Calculated properties

| Formula | Case | Functional | Remark | Quadrupole coupling C_Q of ¹⁷O [MHz] | Field-gradient asymmetry η |
|---|---|---|---|---|---|
| a-InGaZnO4 model prepared by cooling at 270 K/ps | O atom (neighbours Ga at 1.86 Å (which has 4 O), Ga at 1.93 Å (3 O), Zn at 2.06 Å (5 O), In at 2.51 Å (5 O); 2.58 Å from the defect) at an O vacancy holding one H (charge +1; as H on metal; the missing O was bonded to 2 In, 1 Ga and 1 Zn; nearest metals Ga at 1.8 Å, Zn at 2.2 Å, In at 2.6 Å, In at 2.8 Å and Ga at 3.3 Å) | LAK on r2SCAN geometries | such values missed their lab check; a learned potential made the glass | 2.65 | 0.53 |